Calculations on Cu5Mg3 in C222 with SCAN yield a computed band gap of 0.0 eV.
With HSE06@PBE, we obtain for ordered Ga0.5Al0.5N in Pm (+1.5% biaxial strain in the (100) plane) a computed minimum vertical band gap of 3.193 eV.